monoclinic zirconia in P21/c, no. 14, Ta substitutional on Zr paired with a Cl substitutional on O (Ta_Zr–Cl_O), charge -1, spin 1/2, on the O site with 3 Zr at a mean 2.09 Å, about C1 symmetry, nucleus: Cl with 1 Ta at 2.39 Å, 2 Zr at 2.45 to 2.60 Å and 3 O at 2.62 to 2.73 Å, part of the defect, 2.39 Å from the atom with the most spin by PBEsol on HSE06 geometries (remark: this charge is never the stable one; the sign means little, as η is near 1) → quadrupole coupling eQVzz/h of ³⁵Cl 12.9 MHz